Simulation summary

[DFT-r2SCAN] Ag₈AuSc₇(SeO₄)₁₆ (space group C2/m): volume = 14.7 Å³/atom
[r²SCAN+rVV10] Pt₂SnBi (space group Pmmn): volume = 21.4 Å³/atom